bare rutile GeO2(110), ordered monolayer of the carboxylic acid C9H18O2 (R-COOH → RCOO* + H*, R = octyl, H* on a surface anion), 4.2 molecules per nm², 3 per cell by BEEF-vdW on rev-vdW-DF2 geometries (remark: not checked against measurements; sensitive to the slab's thickness; protons moved, so the layer isn't quite the equation's product) => reaction energy per molecule (from the uncoated surface and the gas, negative if favourable) -1.62 eV
bare AlN(10-10), ordered monolayer of the thiol C11H24OS (R-SH → RS* + H*, R = 11-hydroxyundecyl, H* on a surface anion), 2.59 molecules per nm², 2 per cell by BEEF-vdW on rev-vdW-DF2 geometries (remark: not checked against measurements) => reaction energy per molecule (from the uncoated surface and the gas, negative if favourable) -3.56 eV
bare rutile TiO₂(110), ordered monolayer of the phosphonic acid C11H26NO3P (R-PO(OH)2 → RPO3H* + H*, R = 11-aminoundecyl, H* on a surface anion), 3.49 × 10¹⁴ molecules/cm², 2 per cell by BEEF-vdW on rev-vdW-DF2 geometries (remark: not checked against measurements; sensitive to the slab's thickness; protons moved, so the layer isn't quite the equation's product) => reaction energy per molecule (from the uncoated surface and the gas, negative if favourable) -2.52 eV
bare Ta(110) surface, ordered monolayer of the amine C4H11N (R-NH2 → RNH2*, R = butyl), 5.21 × 10¹⁴ molecules/cm², 2 per cell by optB88-vdW on rev-vdW-DF2 geometries (remark: not checked against measurements) => reaction energy per molecule (from the uncoated surface and the gas, negative if favourable) -1.31 eV
pristine (110) face of RuAl, ordered monolayer of the carboxylic acid C3H6O2 (R-COOH → RCOO* + ½ H2, R = ethyl), 3.99 × 10¹⁴ molecules/cm², 1 per cell by r2SCAN+rVV10 on rev-vdW-DF2 geometries (remark: not checked against measurements; r2SCAN+rVV10's magnetism here may be an artefact) => reaction energy per molecule (from the uncoated surface and the gas, negative if favourable) -1.48 eV, work function of the uncoated surface 4.81 eV
pristine (110) face of RuO₂, ordered monolayer of the carboxylic acid C7H6O2 (R-COOH → RCOO* + H*, R = phenyl, H* on a surface anion), 5.1 × 10¹⁴ molecules/cm², 2 per cell by BEEF-vdW on rev-vdW-DF2 geometries (remark: not checked against measurements; r2SCAN+rVV10's magnetism here may be an artefact; not every molecule is bonded to the surface; protons moved, so the layer isn't quite the equation's product; without spin, though the layer may be magnetic) => reaction energy per molecule (from the uncoated surface and the gas, negative if favourable) -1.66 eV
bare α-Al2O3(1-102), ordered monolayer of the amine C10H6F17N (R-NH2 → RNH2*, R = 1H,1H,2H,2H-perfluorodecyl), 3.08 molecules per nm², 3 per cell by r2SCAN+rVV10 on rev-vdW-DF2 geometries (remark: not checked against measurements) => reaction energy per molecule (from the uncoated surface and the gas, negative if favourable) -2.71 eV
β-Si3N4(0001) with 6.0 OH and 6.0 NH per nm², ordered monolayer of the silanetriol C11H27NO3Si (O-H* + R-Si(OH)3 → O-Si(OH)2R* + H2O, R = 11-aminoundecyl), 4 molecules per nm², 2 per cell by rev-vdW-DF2 (remark: not checked against measurements; the silanes aren't cross-linked; the uncoated surface has a lower, rebuilt form) => reaction energy per molecule (from the uncoated surface and the gas, negative if favourable) -1.35 eV, reaction energy per area (from the uncoated surface and the gas, negative if favourable) -5.4 eV/nm²
adsorbate-free wurtzite-structure ZnO(101̄0), ordered monolayer of the carboxylic acid C12H24O3 (R-COOH → RCOO* + H*, R = 11-hydroxyundecyl, H* on a surface anion), 3.98 × 10¹⁴ molecules/cm², 2 per cell by BEEF-vdW on rev-vdW-DF2 geometries (remark: not checked against measurements) => reaction energy per molecule (from the uncoated surface and the gas, negative if favourable) -2.46 eV
bare Rh(111) surface, ordered monolayer of the alcohol C10H5F17O (R-OH → RO* + ½ H2, R = 1H,1H,2H,2H-perfluorodecyl), 2.3 × 10¹⁴ molecules/cm², 1 per cell by rev-vdW-DF2 (remark: not checked against measurements) => reaction energy per molecule (from the uncoated surface and the gas, negative if favourable) -0.87 eV, reaction energy per area (from the uncoated surface and the gas, negative if favourable) -2.0 eV/nm², work function of the uncoated surface 5.46 eV
Ge(111) with a full monolayer of atomic H in atop positions, ordered monolayer of the alkyne C14H26 (Ge-H* + R-C≡CH → Ge-CH=CHR*, R = dodecyl), 4.81 × 10¹⁴ molecules/cm², 2 per cell by r2SCAN+rVV10 on rev-vdW-DF2 geometries (remark: not checked against measurements) => reaction energy per molecule (from the uncoated surface and the gas, negative if favourable) -3.06 eV
bare Co(0001) surface, ordered monolayer of the carboxylic acid C7H5F9O2 (R-COOH → RCOO* + ½ H2, R = 1H,1H,2H,2H-perfluorohexyl), 3.81 × 10¹⁴ molecules/cm², 2 per cell by rev-vdW-DF2 (remark: not checked against measurements) => reaction energy per molecule (from the uncoated surface and the gas, negative if favourable) -1.40 eV, reaction energy per area (from the uncoated surface and the gas, negative if favourable) -5.3 eV/nm², work function of the uncoated surface 5.23 eV
bare Mo(110), ordered monolayer of the thiol C11H25NS (R-SH → RS* + ½ H2, R = 11-aminoundecyl), 3.58 molecules per nm², 1 per cell by optB88-vdW on rev-vdW-DF2 geometries (remark: not checked against measurements) => reaction energy per molecule (from the uncoated surface and the gas, negative if favourable) -3.80 eV
bare Au(111) surface, ordered monolayer of the thiol C11H24OS (R-SH → RS* + ½ H2, R = 11-hydroxyundecyl), 3.92 × 10¹⁴ molecules/cm², 2 per cell by rev-vdW-DF2 (remark: not checked against measurements; without the metal adatoms that real thiolates bind; without the herringbone reconstruction) => reaction energy per molecule (from the uncoated surface and the gas, negative if favourable) -1.47 eV, reaction energy per area (from the uncoated surface and the gas, negative if favourable) -5.8 eV/nm²
unpassivated (0001) face of hexagonal La₂O₃, ordered monolayer of the amine C6H7N (R-NH2 → RNH2*, R = phenyl), 2.99 × 10¹⁴ molecules/cm², 2 per cell by optB88-vdW on rev-vdW-DF2 geometries (remark: not checked against measurements) => reaction energy per molecule (from the uncoated surface and the gas, negative if favourable) -1.20 eV
bare Pt(111) surface, ordered monolayer of the phosphonic acid C11H26NO3P (R-PO(OH)2 → RPO3H* + ½ H2, R = 11-aminoundecyl), 3.75 × 10¹⁴ molecules/cm², 1 per cell by BEEF-vdW on rev-vdW-DF2 geometries (remark: not checked against measurements) => reaction energy per molecule (from the uncoated surface and the gas, negative if favourable) -1.07 eV, work function of the uncoated surface 5.92 eV
pristine (100) face of ZrN, ordered monolayer of the amine C4H11N (R-NH2 → RNH2*, R = butyl), 3.18 × 10¹⁴ molecules/cm², 1 per cell by optB88-vdW on rev-vdW-DF2 geometries (remark: not checked against measurements) => reaction energy per molecule (from the uncoated surface and the gas, negative if favourable) -1.48 eV
bare Ni(111) surface, ordered monolayer of the carboxylic acid C5H10O2 (R-COOH → RCOO* + ½ H2, R = butyl), 4.81 × 10¹⁴ molecules/cm², 1 per cell by BEEF-vdW on rev-vdW-DF2 geometries (remark: not checked against measurements) => reaction energy per molecule (from the uncoated surface and the gas, negative if favourable) -0.86 eV, work function of the uncoated surface 5.28 eV
bare Ag(111), ordered monolayer of the phosphonic acid C11H26NO3P (R-PO(OH)2 → RPO3H* + ½ H2, R = 11-aminoundecyl), 3.97 molecules per nm², 2 per cell by BEEF-vdW on rev-vdW-DF2 geometries (remark: not checked against measurements) => reaction energy per molecule (from the uncoated surface and the gas, negative if favourable) -1.51 eV, work function of the uncoated surface 4.67 eV
bare NiAl(110), ordered monolayer of the phosphonic acid C12H27O3P (R-PO(OH)2 → RPO3* + H2, R = dodecyl), 4.33 molecules per nm², 1 per cell by rev-vdW-DF2 (remark: not checked against measurements) => reaction energy per molecule (from the uncoated surface and the gas, negative if favourable) -3.09 eV, reaction energy per area (from the uncoated surface and the gas, negative if favourable) -13.4 eV/nm², work function of the uncoated surface 4.95 eV
pristine (001) facet of monoclinic-phase HfO₂, ordered monolayer of the sulfonic acid C10H5F17O3S (R-SO3H → RSO3* + H*, R = 1H,1H,2H,2H-perfluorodecyl, H* on a surface anion), 3.79 × 10¹⁴ molecules/cm², 1 per cell by r2SCAN+rVV10 on rev-vdW-DF2 geometries (remark: not checked against measurements; the surface may rebuild to a lower form) => reaction energy per molecule (from the uncoated surface and the gas, negative if favourable) -4.10 eV
bare Al(111) surface, ordered monolayer of the phosphonic acid C6H7O3P (R-PO(OH)2 → RPO3* + H2, R = phenyl), 3.63 × 10¹⁴ molecules/cm², 1 per cell by rev-vdW-DF2 (remark: not checked against measurements; a thicker slab binds a little more weakly) => reaction energy per molecule (from the uncoated surface and the gas, negative if favourable) -3.52 eV, reaction energy per area (from the uncoated surface and the gas, negative if favourable) -12.8 eV/nm²
bare Cu(110), ordered monolayer of the thiol C12H26S (R-SH → RS* + ½ H2, R = dodecyl), 3.72 molecules per nm², 1 per cell by r2SCAN+rVV10 on rev-vdW-DF2 geometries (remark: not checked against measurements; without the metal adatoms that real thiolates bind; a thicker slab binds a little more weakly) => reaction energy per molecule (from the uncoated surface and the gas, negative if favourable) -2.58 eV
pristine (100) face of MgO, ordered monolayer of the sulfonic acid C12H26O3S (R-SO3H → RSO3* + H*, R = dodecyl, H* on a surface anion), 4.55 × 10¹⁴ molecules/cm², 2 per cell by optB88-vdW on rev-vdW-DF2 geometries (remark: not checked against measurements) => reaction energy per molecule (from the uncoated surface and the gas, negative if favourable) -3.49 eV
bare Re(0001) surface, ordered monolayer of the thiol C4H10S (R-SH → RS* + ½ H2, R = butyl), 5.08 × 10¹⁴ molecules/cm², 1 per cell by rev-vdW-DF2 (remark: not checked against measurements) => reaction energy per molecule (from the uncoated surface and the gas, negative if favourable) -2.23 eV, reaction energy per area (from the uncoated surface and the gas, negative if favourable) -11.3 eV/nm², work function of the uncoated surface 5.28 eV
bare Ir(111), ordered monolayer of the phosphonic acid C18H39O3P (R-PO(OH)2 → RPO3H* + ½ H2, R = octadecyl), 5.24 molecules per nm², 1 per cell by optB88-vdW on rev-vdW-DF2 geometries (remark: not checked against measurements; a thicker slab probably binds a little more strongly) => reaction energy per molecule (from the uncoated surface and the gas, negative if favourable) -3.27 eV
bare GaN(10-10), ordered monolayer of the phosphonic acid C8H19O3P (R-PO(OH)2 → RPO3H* + H*, R = octyl, H* on a surface anion), 4.06 molecules per nm², 2 per cell by rev-vdW-DF2 (remark: not checked against measurements; protons moved, so the layer isn't quite the equation's product) => reaction energy per molecule (from the uncoated surface and the gas, negative if favourable) -4.84 eV, reaction energy per area (from the uncoated surface and the gas, negative if favourable) -19.6 eV/nm²
bare tetragonal SrTiO3(001), TiO2-ended, ordered monolayer of the phosphonic acid C12H27O3P (R-PO(OH)2 → RPO3H* + H*, R = dodecyl, H* on a surface anion), 3.3 × 10¹⁴ molecules/cm², 1 per cell by rev-vdW-DF2 (remark: not checked against measurements) => reaction energy per molecule (from the uncoated surface and the gas, negative if favourable) -4.04 eV, reaction energy per area (from the uncoated surface and the gas, negative if favourable) -13.4 eV/nm²
pristine (001) facet of monoclinic-phase WO₃, ordered monolayer of the phosphonic acid C11H26NO3P (R-PO(OH)2 → RPO3H* + H*, R = 11-aminoundecyl, H* on a surface anion), 1.84 × 10¹⁴ molecules/cm², 1 per cell by optB88-vdW on rev-vdW-DF2 geometries (remark: not checked against measurements; protons moved, so the layer isn't quite the equation's product) => reaction energy per molecule (from the uncoated surface and the gas, negative if favourable) -3.31 eV
bare Nb(110) surface, ordered monolayer of the thiol C10H5F17S (R-SH → RS* + ½ H2, R = 1H,1H,2H,2H-perfluorodecyl), 3.72 × 10¹⁴ molecules/cm², 2 per cell by optB88-vdW on rev-vdW-DF2 geometries (remark: not checked against measurements) => reaction energy per molecule (from the uncoated surface and the gas, negative if favourable) -3.78 eV